{"compound": "hexagonal La2O3", "space_group": "P-3m1", "system": "Y–Hf defect pair (Y_La–Hf_La), in its lowest form at each charge", "method": "HSE", "remark": "the supercell may bias an open shell's anisotropy; its two charges lie on unlike sites or axes; a charge isn't stable at this strain; not checked against measurements", "ε(+1/0) − E_VBM at +2% biaxial (001) strain [eV]": 4.739}